Computed values

When free carriers (electrons) in beta-trigermanium tetranitride (P63/m) is calculated with PBEsol on HSE06 bands, the conductivity mass at 300 K (a) is 0.29 m_e and the conductivity mass at 300 K (c) is 0.25 m_e. We ran PBEsol on HSE06 bands+SOC on free carriers (electrons) in SrCu2O2 (I41/amd) and found that its conductivity mass at 300 K (a) is 0.29 m_e and its conductivity mass at 300 K (c) is 0.48 m_e. When electrons in Sn3GeO8 (Immm) is calculated with PBEsol on HSE06 bands, the conductivity mass at 300 K (a) is 0.21 m_e, the conductivity mass at 300 K (b) is 0.25 m_e and the conductivity mass at 300 K (c) is 0.27 m_e. When free carriers (electrons) in MgZnO2 (Pmc21) is calculated with PBEsol on HSE06 bands, the conductivity mass at 300 K (a) is 0.32 m_e, the conductivity mass at 300 K (b) is 0.34 m_e and the conductivity mass at 300 K (c) is 0.33 m_e. When free carriers (electrons) in wurtzite cadmium monosulfide (P63mc) is calculated with PBEsol on HSE06 bands, the conductivity mass at 300 K (a) is 0.19 m_e and the conductivity mass at 300 K (c) is 0.17 m_e. When free carriers (electrons) in gamma-gallium monoselenide is calculated with PBEsol on HSE06 bands (remark: The mobility isn't shown to be converged with the carriers' mesh of wavevectors; Its two meshes differ by a factor of 1.5 or more, so the mobility and what follows from it may be far off), the conductivity mass at 300 K (a) is 0.26 m_e and the conductivity mass at 300 K (c) is 0.29 m_e.